DFT results

Mo$_4$Se$_3$S$_5$ (Cm), -3.6% biaxial strain in the (100) plane | GFN1-xTB (tight binding) (remark: doubtful: it relaxed to a cell whose proportions differ from the given one's by over 8%) | CBM effective mass 0.86 m₀
NaTa$_3$O$_8$ (Pmmn), -1.2% uniaxial strain along [010] | DFT (PBEsol) | CBM effective mass 1.05 m₀
beta-Y2Si2O7 (C2/m) | DFT (PBE) | CBM effective mass 0.53 m₀
Hf2SnGeO8 (Immm), -0.8% biaxial strain in the (001) plane | DFT (PBE) | CBM effective mass 0.34 m₀
BaPbTi2O6 (I4mm), -0.8% biaxial strain in the (001) plane | DFT (PBEsol) (remark: doubtful) | CBM effective mass 0.68 m₀
LiAgTaNbO$_6$ (R3) | DFT (PBEsol) | CBM effective mass 1.39 m₀
ScAl$_7$N$_8$ (Cm) | DFT (PBEsol) | CBM effective mass 0.31 m₀
LiBiCl$_4$ (C2/m) | DFT (PBE) | CBM effective mass 0.76 m₀
AlSb | r2SCAN+D4 | CBM effective mass 0.31 m₀; vs measured: electron mass 0.4 m_e (zincblende)
Cs$_2$SnPbCl$_6$ (P4/mmm) | DFT-LDA | CBM effective mass 0.14 m₀
WSeTe (Cm), +1.6% biaxial strain in the (001) plane | optB88-vdW | CBM effective mass 0.54 m₀
Ge$_3$Si$_3$N$_8$ (P$\bar{6}$), +3% biaxial strain in the (0001) plane, other dimensions held | PBE+D3 | CBM effective mass 0.36 m₀